compound & case & theory & remark & q(EF = E_VBM), Si0.75Ge0.25 [e] & q(EF = E_CBM), Si0.75Ge0.25 [e] \\
\hline
As on Si's site near the interface of SiO2 on Si0.75Ge0.25(001) strained to Si & distance to interface 1 = 1.2 Å, in a-SiO2, O coordination number 4 & HISS & one site in one model; shallow levels aren't counted; includes a wider rearrangement of the stack; the defect moves or rebonds away from this site & 1 & -1 \\